Formula, Space group, Method, Result
Ni6Ga2C, Fm-3m, r2SCAN, share of sunlight that a flat surface absorbs 42 %; plasmonic quality −ε1/ε2 at 532 nm 0.26; reflectance at 532 nm 53 %; transmittance of daylight through a film 10 nm thick 31 %; contrast of the reflectance between polarisations at 532 nm 0 points
NaSnN (sodium tin nitride), #186, HSE06, calculated band gap 1.72 eV
Li5Ni3N3 (lithium nickel nitride), #189, r²SCAN+rVV10, density 3.40 g/cm³; energy above competing phases -35 meV/atom; cohesive energy 3.79 eV/atom; states at Fermi level 0.30 per eV per atom
LuAlO3 (LuAP), #161, HSE06, calculated band gap 7.01 eV